Computed values

compound & symmetry & case & theory & remark & nearest-neighbour Ba–N distance, charge state +2 [Å] & magnitude of the Ba displacement from its lattice site for defect charge +2 [Å] & nearest-neighbour Ba–N distance, charge state +1 [Å] & magnitude of the Ba displacement from its lattice site for defect charge +1 [Å] & nearest-neighbour Ba–N distance, charge state 0 [Å] & magnitude of the Ba displacement from its lattice site for defect charge 0 [Å] \\
\hline
Si₂CN₄ (silicon carbodiimide nitride) & Aea2 & barium dopant on a silicon site (Ba_Si) & HSE06 & this charge state isn't settled & 2.59 & 1.64 & 2.59 & 1.61 & 2.64 & 1.67 \\